Computed values

Within PET-OMAD-S (machine-learned potential), Cd2Zn2S3Se in P3m1 (-1.5% biaxial strain in the (0001) plane) (remark: without LO-TO splitting) is found to have a top zone-centre optical mode of 336 1/cm.